Simulation summary

Task: estimate the PBE result for CrMoN2 [R-3m] (with the lattice vectors of TiMoN2).
Answer: average nearest-neighbor distance 2.118 Å and average Cr-site bond length (6 nearest neighbors) 2.090 Å

Task: estimate the PBE result for Ti3Ru5RhAl3 [P4mm] (under uniaxial strain of +4.5% in the [100] direction, other dimensions fixed).
Answer: average nearest-neighbor distance 2.647 Å, shortest Ti nearest-neighbour distance 2.622 Å and maximum first-shell bond length around titanium 3.196 Å

Task: estimate the PBEsol result for a sheet of SnHfS2Se2.
Answer: average nearest-neighbor distance 2.564 Å, thickness between the outermost atoms 3.078 Å, lattice parameter a 3.660 Å, lattice parameter b 6.503 Å and average Hf-site bond length (6 nearest neighbors) 2.609 Å

Task: estimate the PBEsol result for Pt2GeSi [Pmn2_1] (+1.2% [001]/[100] shear strain).
Answer: average nearest-neighbor distance 2.461 Å, shortest Pt nearest-neighbour distance 2.424 Å and maximum first-shell bond length around platinum 3.053 Å

Task: estimate the PBEsol result for TiSiO4 [P2] (-1.5% biaxial strain in the (001) plane, other dimensions held).
Answer: average nearest-neighbor distance 1.676 Å, shortest O nearest-neighbour distance 1.626 Å and maximum first-shell bond length around oxygen 1.812 Å

Q: What does PBEsol give for SrPbTi2O6 [P4/mmm] (on the lattice of SrCaTi2O6)?
A: The average nearest-neighbor distance is 2.087 Å and the average Pb-site bond length (12 nearest neighbors) is 2.754 Å.

Q: What does PBE give for a two-dimensional crystal of MoSe2 (with the lattice vectors of MoS2)?
A: The average nearest-neighbor distance is 2.516 Å, the thickness between the outermost atoms is 3.437 Å and the average Se-site bond length (3 nearest neighbors) is 2.516 Å.

Task: estimate the PBEsol result for Cd5Se2Te3 [I-4m2] (+1.2% shear strain between [110] and [001]).
Answer: average nearest-neighbor distance 2.714 Å, shortest Te nearest-neighbour distance 2.788 Å and maximum first-shell bond length around tellurium 2.796 Å

Task: estimate the r2SCAN result for Mg3Cd3Zn2O8 [Pmm2] ((001) biaxial strain, ε_∥ = +3%, ε_⊥ = 0).
Answer: average nearest-neighbor distance 2.163 Å, shortest Mg nearest-neighbour distance 2.118 Å and maximum first-shell bond length around magnesium 2.404 Å

Q: What does r2SCAN give for Na4SeSO8 [F222] (under uniaxial strain of -3.6% in the [100] direction, other dimensions fixed)?
A: The average nearest-neighbor distance is 1.772 Å, the shortest Na nearest-neighbour distance is 2.274 Å and the maximum first-shell bond length around sodium is 2.544 Å.

Task: estimate the PBEsol result for NbSi3C3Sn [Cm] (with the lattice vectors of GeSi3C3Sn).
Answer: average nearest-neighbor distance 2.029 Å and average Nb-site bond length (4 nearest neighbors) 2.394 Å

Q: What does PBEsol give for InGaAsSb [Pmm2] ((100) biaxial strain, ε_∥ = +1.6%, ε_⊥ = 0)?
A: The average nearest-neighbor distance is 2.609 Å, the shortest Sb nearest-neighbour distance is 2.671 Å and the maximum first-shell bond length around antimony is 2.800 Å.

Q: What does PBE give for NbC [P6_3/mmc] (with the lattice vectors of NbN)?
A: The average nearest-neighbor distance is 2.215 Å and the average C-site bond length (6 nearest neighbors) is 2.215 Å.

Q: What does PBEsol give for InGaNSb [R3m] ((0001) biaxial strain, ε_∥ = +2.4%, ε_⊥ = 0)?
A: The average nearest-neighbor distance is 2.205 Å, the shortest Sb nearest-neighbour distance is 2.595 Å and the maximum first-shell bond length around antimony is 2.890 Å.

Q: What does PBEsol give for Ga3Sc2Sb5 [Imm2] (with the lattice vectors of Ga3Al2Sb5)?
A: The average nearest-neighbor distance is 2.671 Å and the average Sc-site bond length (4 nearest neighbors) is 2.839 Å.

Task: estimate the PBE result for PdPtSbBi [P3m1] (+3.6% [11-20]/[0001] shear strain).
Answer: average nearest-neighbor distance 2.777 Å, shortest Bi nearest-neighbour distance 2.841 Å and maximum first-shell bond length around bismuth 2.886 Å

Task: estimate the r2SCAN result for TaVN2 [Imm2] (with the lattice vectors of TaNbN2).
Answer: average nearest-neighbor distance 2.197 Å and average V-site bond length (6 nearest neighbors) 2.228 Å

Q: What does r2SCAN give for TiNbC2 [R-3m] (+3.6% [1-100]/[11-20] shear strain)?
A: The average nearest-neighbor distance is 2.173 Å, the shortest C nearest-neighbour distance is 2.163 Å and the maximum first-shell bond length around carbon is 2.240 Å.

Q: What does r2SCAN give for LaSc5Al2O12 [Cm] (with the lattice vectors of LaY5Al2O12)?
A: The average nearest-neighbor distance is 1.967 Å and the average Sc-site bond length (7 nearest neighbors) is 2.362 Å.

Q: What does r2SCAN give for Sn5Se2Te3 [R-3m] (with the lattice vectors of Ge5Se2Te3)?
A: The average nearest-neighbor distance is 2.902 Å and the average Sn-site bond length (6 nearest neighbors) is 2.916 Å.

Q: What does LDA give for YCdInO4 [R3m] (with the lattice vectors of ScCdInO4)?
A: The average nearest-neighbor distance is 2.089 Å and the average Y-site bond length (5 nearest neighbors) is 2.082 Å.

Task: estimate the PBEsol result for Co2NiAg [P3m1] (under uniaxial strain of +1% in the [0001] direction, other dimensions fixed).
Answer: average nearest-neighbor distance 2.474 Å, shortest Ag nearest-neighbour distance 2.575 Å and maximum first-shell bond length around silver 2.767 Å

Q: What does PBE+D3(BJ) give for WReSe4 [Cm] ((100) biaxial strain, ε_∥ = +1.6%, ε_⊥ = 0)?
A: The average nearest-neighbor distance is 2.519 Å, the shortest Re nearest-neighbour distance is 2.495 Å and the maximum first-shell bond length around rhenium is 2.546 Å.

Task: estimate the PBE result for GaBO3 [R-3c] (with the lattice vectors of InBO3).
Answer: average nearest-neighbor distance 1.569 Å and average Ga-site bond length (6 nearest neighbors) 2.186 Å